With r2SCAN+rVV10, we obtain for BN (P-6m2) (-1% biaxial strain in the (0001) plane) (remark: doubtful: the k-points may have missed a band edge, or a crossing of bands) an average electron effective mass of 0.77 m_0.
With GGA-PBEsol, we obtain for MgHfSi2O7 (C2, No. 5) (biaxially strained by +1.2% in the (010) plane) an average electron effective mass of 0.57 m_0.
Calculations on omeiite (OsAs2) (Pnnm, No. 58) (ε_biax = +1.5% in the (010) plane, all other strains zero) with GGA-PBE yield an average electron effective mass of 0.30 m_0.
Calculations on spinel Y2CdS4 (Fd-3m, No. 227) (biaxially strained by +3% in the (001) plane) with DFT-LDA yield an average electron effective mass of 0.21 m_0.